Computed values

Q: What does detailed balance with unit sticking on rev-vdW-DF2 give for MoOCl3 adsorbed on the Mo (110) facet (remark: this method missed its lab check on binding energies; some starts fell apart, so it may be short-lived)?
A: The log10 of the desorption rate constant in s⁻¹ at 200 °C is -37.1, the log10 of the desorption rate constant in s⁻¹ at 300 °C is -27.3 and the log10 of the desorption rate constant in s⁻¹ at 400 °C is -20.5.